Computed values

DFT (r2SCAN) gives a Ga atom (bonded to 4 O; 3.27 Å from the defect) at an O vacancy holding one H (charge +1; as H on metal; the missing O was bonded to 3 In and 1 Ga; nearest metals In at 2.1 Å, In at 2.2 Å, Ga at 2.3 Å, In at 2.3 Å and Ga at 3.3 Å) in amorphous-phase InGaZnO4 (remark: not checked against measurements; a learned potential made the glass; without the cell's charged background, about 0.2 eV higher per unit of positive charge; with the core hole its sign may differ) an initial-state chemical shift of the Ga 1s binding energy from its mean in the defect-free film of 0.02 eV and an initial-state contribution to the Ga 1s binding energy shift, referenced to the same atom with no defect present of -0.06 eV.